Computed values

| compound | space group | system | theory | remark | result |
|---|---|---|---|---|---|
| trigonal Hg2Cd4Se3Te3 | P3m1 | neutral Te antisite on the Se site (Te_Se) (site 1 of 3), 36-atom simulation cell | r2SCAN meta-GGA | - | mean outward shift of the defect site's first shell of neighbours 0.131 Å; largest shift of a host atom 0.149 Å |
| trigonal FeMn | P-3m1 | - | MVS | - | density of states within about 0.2 eV of the Fermi level 1.163 states/eV per atom; mean Fermi velocity 3.161 10⁵ m/s |
| tetragonal CuNiV2 | P4/mmm | neutral vanadium antisite on the Ni site, 36-atom simulation cell, with respect to the elemental phases | DFT (PBEsol) | - | formation energy 1.11 eV |
| Sb4STe5 | - | neutral vacancy on the Sb sublattice (V_Sb) (site 3 of 4) in a sheet, 20-atom simulation cell | DFT (PBEsol) | doubtful | work function 5.22 eV |
| trigonal AlBaLiF6(11-20) | P312 | thickness t = 5.1 Å | r2SCAN meta-GGA | - | electron affinity 1.21 eV |
| monoclinic SnHf4Se9Te | Cm | two-dimensional crystal, thickness 1 layer | optPBE-vdW | doubtful: it includes the strain energy of another functional's geometry | formation energy -1.00 eV/atom |
| cubic TlHg(110) | Pm-3m | thickness t = 5.3 Å | PET-OMat-S (machine-learned potential) | - | surface energy 0.21 J/m2 |
| triclinic AlGaMgSe2STe | P1 | - | DFT (PBEsol) | - | calculated band gap 1.97 eV |
| cubic AlAuHf | F-43m | neutral Au antisite on the Al site (Au_Al), 48-atom simulation cell | HSE06 hybrid DFT | - | calculated widest gap near the Fermi level 0.693 eV; calculated gap between filled and empty levels 0.000 eV |
| trigonal In4Au3Sb2 | P3m1 | neutral In interstitial (In_i), 36-atom simulation cell, with respect to the elemental phases | DFT (PBEsol) | doubtful: the cell, or its vacuum, may be too small for this result | formation energy 1.42 eV |
| Mg2CuPt11Ga2 | Cm | far pair | r2SCAN+SOC | - | density of states within about 0.4 eV of the Fermi level 0.624 states/eV per atom |
| monoclinic Cd3Mg3S4Te2 | Cm | Zn at the Mg position (Zn_Mg) (site 1 of 3), substitution level 1/9 | PET-MAD-S 1.6 (machine-learned potential) | - | substitution energy 1.45 eV |
| CaPtAs | P-6m2 | - | MACE-MPA-0 (machine-learned potential) | - | volume 21.5 Å³/atom |
| orthorhombic AlGaNiO4 | Imma | neutral vacancy on the O sublattice (V_O) (next to 1 Al, 1 Ga and 2 Ni), 28-atom simulation cell | r2SCAN+rVV10 | not the ground state | net spin moment of the cell 8 μB; largest spin moment on one atom 1.657 μB |
| tetragonal Rh14FeMo | P4/mmm | Ni at the Rh position (Ni_Rh) (site 2 of 5), substitution level 1/28 | r2SCAN meta-GGA | - | density of states within about 0.4 eV of the Fermi level 1.082 states/eV per atom; spin polarisation near the Fermi level -2.62 %; net spin moment of the cell 8.813 μB; largest spin moment on one atom 3.409 μB |
| orthorhombic Rh5Ge2Si(100) | Pbam | thickness t = 10.7 Å | HSE06 hybrid DFT | - | work function 4.56 eV |